DFT results

r2SCAN meta-GGA gives PtCoSi [No. 216] (on the lattice of PtPdSi) a density of states within about 0.2 eV of the Fermi level of 0.527 states/eV per atom, a mean Fermi velocity of 5.449 10⁵ m/s, a spin polarisation near the Fermi level of -48.76 %, a largest spin moment on one atom of 0.667 μB, a Drude plasma energy (mean over directions) of 5.611 eV and a resistivity times mean free path, ρλ (mean over directions) of 10.35 10⁻¹⁶ Ω m².
HSEsol+SOC predicts that Sc4PAsBi2 [P2/m] has a density of states within about 0.2 eV of the Fermi level of 0.190 states/eV per atom.